{"compound": "K4Y3PaTe8 (potassium yttrium protactinium telluride)", "space_group": "R-3m, rhombohedral", "method": "r2SCAN+rVV10", "density of states at the Fermi energy including spin-orbit interaction [per eV per atom]": 0.40}
{"compound": "TiNi12Zn3", "space_group": "P4/mmm", "method": "DFT-r2SCAN", "principal EFG component Vzz at the Ti site [×10²¹ V/m²]": 0.03}
{"compound": "vanadium oxymonochloride", "space_group": "Pmmn, orthorhombic", "method": "r2SCAN+U+rVV10", "shear elastic modulus [GPa]": 29.3, "Young's modulus [GPa]": 72.0, "Poisson ratio": 0.23, "ρ_calc [g/cm³]": 3.46, "bulk modulus (K) [GPa]": 31.2, "universal anisotropic index": 4.1, "lab value": "density 3.45 g/cm³ (TiOCl type, single crystal, calculated from lattice constants, X-ray)"}
{"compound": "Co-Rh-Ir compound Co3Rh2Ir4", "space_group": "C2/m, monoclinic", "method": "DFT-r2SCAN", "mean Co Bader volume [Å^3]": 10.0, "mean Rh Bader volume [Å^3]": 13.6, "mean Ir Bader volume [Å^3]": 15.3}